bare GaN(10-10), surface N atom (bonded to 3 Ga, and to O of the adsorbate; 0.1 Å below the adsorbate-free surface's top heavy atom) beside intact adsorbed O3, coverage 1.01 per nm² by HSE06 ΔSCF on r2SCAN+rVV10 geometries (remark: its lab check passed, but had no case like this; at best metastable, as a reacted form is lower) → N 1s BE (vs. E_vac of the adsorbate-free surface, one-point calibration to experiment) 403.54 eV, N 1s core-level shift with respect to the substrate line 1.76 eV
hydroxylated m-HfO2(001) at a bridging OH coverage of 7.6 nm⁻², N atom (in C12H29N3Ta; bonded to 2 C and Ta) of the adsorbed product of the step O-H* + Ta(NtBu)(NEt2)3 → O-Ta(NtBu)(NEt2)2* + HNEt2, 0.95 nm⁻² coverage by HSE06 ΔSCF on r2SCAN+rVV10 geometries (remark: its lab check passed, but had no case like this; the product may have lower forms) → N 1s BE (vs. E_vac of the adsorbate-free surface, one-point calibration to experiment) 402.58 eV
pristine β-Si3N4(0001), surface N atom (bonded to 3 Si; 0.4 Å below the adsorbate-free surface's top heavy atom; N-Si 1.68 to 1.78 Å) beside reacted SF6 (split into F2S (on N) and 4 × F (on Si)), 0.67 nm⁻² coverage by PBEsol ΔSCF on r2SCAN+rVV10 geometries (remark: its lab check passed, but had no case like this; the surface is metastable, as it has a lower form; other products may be lower) → N 1s BE (vs. E_vac of the adsorbate-free surface, one-point calibration to experiment) 403.30 eV, N 1s core-level shift with respect to the substrate line 0.49 eV
TiN(111) with a complete O monolayer at the would-be N positions and 1/3 ML of H bound to O, N atom (in C11H24HfN3, which has no bond to the surface; bonded to H, 2 C and Hf; donating 2 H bonds to O) of reacted HfCp(NMe2)3 (turned into C11H24HfN3 (with H from the slab, with no bond to the surface)), 0.62 nm⁻² coverage by r2SCAN ΔSCF on r2SCAN+rVV10 geometries (remark: its lab check passed, but had no case like this; an idealized termination; other products may be lower; the hole is probably overscreened in this small cell; a charge-transfer final state, so the main line may lie higher) → N 1s core-level binding energy relative to E_F (calibrated against one experimental peak) 401.54 eV, N 1s core-level shift with respect to the substrate line 4.32 eV, screening component of the substrate-referenced nitrogen 1s binding-energy shift 2.06 eV
Ge(100)-(2×1), with one H on each dimer atom, N atom (in C6H18N3Ti; bonded to 2 C and Ti; one of 3 alike) of the adsorbed product of the step Ge-H* + Ti(NMe2)4 → Ge-Ti(NMe2)3* + HNMe2, coverage 0.78 per nm² by HSE06 ΔSCF on r2SCAN+rVV10 geometries (remark: its lab check passed, but had no case like this; the product may have lower forms) → N 1s BE (vs. E_vac of the adsorbate-free surface, one-point calibration to experiment) 402.92 eV
amorphous InGaZnO4 with a surface OH density of 6.9 nm⁻², N atom (bonded to 2 C and Si) of intact adsorbed SiH2(NEt2)2, 0.43 nm⁻² coverage by HSE06 ΔSCF on r2SCAN+rVV10 geometries (remark: its lab check passed, but had no case like this; one small patch, and a learned potential made the glass; the surface is metastable, as it has a lower form; at best metastable, as a reacted form is lower; a bond of the surface opens) → N 1s BE (vs. E_vac of the adsorbate-free surface, one-point calibration to experiment) 402.53 eV
(101) surface of α-cristobalite SiO2 with a single-silanol density of 4.9 nm⁻², N atom (in C4H13N2O3Si; bonded to 2 C and Si) of the adsorbed product of the step O-SiH(NMe2)2* + O3 → O-Si(NMe2)2(OOOH)* (earlier: SiH(NMe2)3 binds at O-H and loses NMe2 as HNMe2), 0.61 nm⁻² coverage by r2SCAN ΔSCF on r2SCAN+rVV10 geometries (remark: its lab check passed, but had no case like this; the product may have lower forms) → N 1s BE (vs. E_vac of the adsorbate-free surface, one-point calibration to experiment) 404.30 eV
pristine Ru(0001), N atom (bonded to 2 H and C, and to Ru of the surface) of intact adsorbed (3-aminopropyl)triethoxysilane, 0.63 nm⁻² coverage by RPBE ΔSCF on r2SCAN+rVV10 geometries (remark: its lab check passed, but had no case like this) → N 1s core-level binding energy relative to E_F (calibrated against one experimental peak) 399.75 eV
clean AlN(10-10) surface, N atom (in C10H24N3W; bonded to C and W) of reacted W(NtBu)2(NMe2)2 (split into C10H24N3W (on Al and N) and C2H6N (on Al)), 0.59 nm⁻² coverage by PBEsol ΔSCF on r2SCAN+rVV10 geometries (remark: its lab check passed, but had no case like this; other products may be lower) → N 1s BE (vs. E_vac of the adsorbate-free surface, one-point calibration to experiment) 403.18 eV, N 1s core-level shift with respect to the substrate line 1.83 eV